Computed values

compound	symmetry	system	theory	remark	γ_surf [J m⁻²]
Ti4Rh5Al	P4/mmm	(110) surface, 4.1 Å film	PET-OMAD-S (machine-learned potential)	-	1.9
SnMnSb₂O₈	Cmmm, No. 65	(0 1 0) facet, 6.8 Å film	PET-OMat-S (machine-learned potential)	not the ground state	0.4